DFT results

[HSE] zircon (ZrSiO₄), S substitutional on O (remark: this charge state isn't settled): d_min(S–O), q = +4 = 1.61 Å, off-center distance of the S dopant, charge state +4 = 1.08 Å, d_min(S–O), q = +2 = 1.67 Å, off-center distance of the S dopant, charge state +2 = 0.79 Å, d_min(S–Si), q = 0 = 2.00 Å, off-center distance of the S dopant, charge state 0 = 0.33 Å